1. Li4CuNCl2 (Immm): r²SCAN volume 15.6 Å³/atom
2. SnSi₆C₇ (#160): PBEsol volume 11.1 Å³/atom
3. intermetallic HfIrRhIn (#119): MACE-MPA-0 (machine-learned potential) volume 17.0 Å³/atom
4. intermetallic Pd₂CuZn (#99): LDA volume 12.8 Å³/atom
5. manganese iron nitride (Mn₅Fe₃N₂) (#139): MS-B86bl volume 11.7 Å³/atom
6. barium strontium oxide (Ba₂SrO₃) (#63): LDA volume 18.3 Å³/atom
7. RuGa2 (Fddd), +1.5% biaxial strain in the (001) plane: r²SCAN volume 14.3 Å³/atom
8. Ti₂WMoS₂Se₆ (#25), +2% biaxial strain in the (010) plane: r²SCAN+D3(BJ) volume 21.1 Å³/atom